Calculated properties

## FeMn in Pm-3m
PET-OMat-S (machine-learned potential) results
energy relative to the CuPt-type phase: 40.49 meV/atom